Zr2Ag2In3Sn [Fmmm] was studied in rMS-RPBEl (remark: doubtful: it includes the strain energy of another functional's geometry), where its E_f equals -0.3 eV/atom.
Pb4SSe2Te [F222] was studied in MS1 (remark: doubtful: it includes the strain energy of another functional's geometry), where its E_f equals -0.4 eV/atom.
Within PET-OMat-S (machine-learned potential), Au4Bi3Sb [I4/mmm] is found to have an E_f of 0.0 eV/atom.
Within DFT-HSE06, ScCuTe2 [R-3m] is found to have an E_f of -0.9 eV/atom.
Ti5In [Cmmm] was studied in AM05 (remark: doubtful: it includes the strain energy of another functional's geometry), where its E_f equals -0.1 eV/atom.
Within TM, WTi2Se6 [P-31m] is found to have an E_f of -0.7 eV/atom.
RbAlS2 [Immm] was studied in DFT-r2SCAN, where its E_f equals -1.5 eV/atom.
Zr3IrPdIn3 [P-6] was studied in MS-B86bl (remark: doubtful: it includes the strain energy of another functional's geometry), where its E_f equals -0.7 eV/atom.